Calculated properties

crystal, space group, case, theory, remark, result, expt.
trigonal HgMnTe2, "P-3m1, No. 164", on the lattice of CdMnTe2, DFT-PBE, -, mean density of states in a window of roughly ±0.2 eV centred on E_F 0.550 states/eV per atom; mean carrier speed at the Fermi energy 4.644 10⁵ m/s; spin polarization near the Fermi level 25.28 %; maximum site-projected spin moment 3.530 μB, -
ZnSe (zinc selenide), -, "+2% uniaxial strain along [111], other dimensions held", DFT-PBEsol, -, average distance from each atom to its closest neighbor 2.454 Å; shortest Se–neighbor distance in the first coordination shell 2.454 Å; maximum first-shell Se–neighbour separation r_max 2.469 Å, -
tetragonal Cu2O2Sr, "I41/amd, No. 141", -, DFT-PBE, -, frequency of the lowest Γ-point optical mode (negative values denote imaginary frequencies) 55.72 cm⁻¹; mean electronic dielectric constant ε_∞ 5.886; directionally averaged long-wavelength refractive index 2.426, -
orthorhombic Co2Fe2NiPt, "Amm2, No. 38", -, DFT-PBE, -, net spin moment 1.68 μ_B/atom, -
hexagonal Fe5Y, "P6/mmm, No. 191", -, DFT-PBEsol, -, E_form -0.05 eV per atom, -
orthorhombic CrGe2La, "Cmcm, No. 63", +1.12% shear strain between [100] and [001], MACE-MPA-0 (machine-learned potential), -, total energy per atom referenced to zero strain 0.038 meV/atom; τ 0.051 GPa, -
tetragonal InN4Sc2Y, "I4/mmm, No. 139", -3% uniaxial strain along [110], DFT-PBE, -, computed smallest direct gap 0.570 eV, -
rhombohedral AlGaIn2O6, "R3, No. 146", -, DFT-r2SCAN, -, hole effective mass (harmonic mean over directions) 1.745 m₀, -
GeCO4, P4/nbm, on the lattice of SnCO4, DFT (LDA), doubtful, mean density of states in a window of roughly ±0.4 eV centred on E_F 0.566 states/eV per atom, -
monoclinic Ge2NiPt7Si6, "Pm, No. 6", -, DFT-PBE, doubtful: it includes the strain energy of another functional's geometry, E_form -0.55 eV per atom, -
CuAu-ordered AlAs2Ga, -, -, HSE06@PBE, -, computed smallest direct gap 1.833 eV, -
rhombohedral CaFe2HfO6, "R32, No. 155", -, DFT-PBE, -, crystal density 6.640 g/cm³; average distance from each atom to its closest neighbor 1.990 Å; lattice parameter a 5.390 Å; unit-cell edge length c 12.71 Å; mean distance d_avg of the 3 nearest atoms from the Ca site 2.275 Å, -
hexagonal La2O3 (lanthanum oxide), "P6/mmm, No. 191", started as P-62m, HSE06@PBE, -, computed smallest direct gap 3.468 eV, "La2O3 (C-form, Ia-3): optical gap 5.6 eV (film, onset of strong absorption, UV absorption edge)"
monoclinic N4SiTi2, "Cc, No. 9", on the lattice of Ge2SiN4, DFT-PBEsol, -, computed smallest direct gap 1.191 eV, -
hexagonal MoS8W3, "P-6m2, No. 187", -4.5% biaxial strain in the (0001) plane, PET-MAD-S 1.6+D3(BJ) (machine-learned potential), -, total energy per atom referenced to zero strain 73.02 meV/atom; average in-plane stress (tensile positive) -14.98 GPa, -
trigonal selenium, -, "+2% uniaxial strain along [0001], other dimensions held", DFT (LDA), -, computed E_g 0.18 eV, unstrained Se (P3121): band gap 1.74 eV
trigonal PtBi2 (platinum dibismuthide), "P-3m1, No. 164", started as P-3m1, DFT-PBEsol, doubtful: it includes the strain energy of another functional's geometry, relative total energy (Pa-3 phase taken as zero) 38.59 meV/atom, -
tetragonal HfGeO4 (hafnium germanate), "P-4m2, No. 115", -, DFT-PBEsol, doubtful, mean electronic dielectric constant ε_∞ 5.798; directionally averaged long-wavelength refractive index 2.408, -
RuRh4Al5, P4/m, -, DFT-PBE, doubtful: it includes the strain energy of another functional's geometry, E_form -1.02 eV per atom, -
tetragonal LiAsO2 (lithium metaarsenite), "P4mm, No. 99", on the lattice of LiSbO2, HSE06@PBE, -, computed smallest direct gap 2.766 eV, -
tetragonal CHf5N4, "I4/m, No. 87", -, AM05, doubtful: it includes the strain energy of another functional's geometry, E_form -1.86 eV per atom, -
monoclinic GeSi3, "C2/m, No. 12", at 3 GPa, DFT-PBEsol, -, computed smallest direct gap 0.727 eV, -
tetragonal O6PbSc2Zr, "I-42m, No. 121", -, SevenNet-l3i5 (machine-learned potential), -, V/N 12.9 Å^3/atom, -
WZ indium phosphide, -, -, PBE+D3(BJ), -, VRH shear modulus G 30.98 GPa; Hill-averaged Young's modulus 80.18 GPa; elastic tensor component C11 109.7 GPa; elastic tensor component C12 47.90 GPa; elastic tensor component C13 35.06 GPa, "InP (F-43m): shear modulus 34 GPa, Young's modulus 86 GPa"